- Zr2PbGeS6Se2 (space group Cm, no. 8), at p = 6 GPa: r2SCAN+D3(BJ) longest Ge–X distance (X = first-shell neighbor) 2.479 Å, ΔV/V_0 -13.33 %
- ordered Si0.5Ge0.5O2 (space group P1, no. 1), +1% (100) biaxial strain: r2SCAN longest Ge–X distance (X = first-shell neighbor) 1.744 Å, relative change in the (100) interplanar spacing -0.195 %